Computed values

crystal & space group & method & V/N [A^3/atom] \\
\hline
Zr4CoCu & I422 & r2SCAN & 18.6 \\
Fe₃Ni₈ & C2/m, No. 12 & r2SCAN & 10.9 \\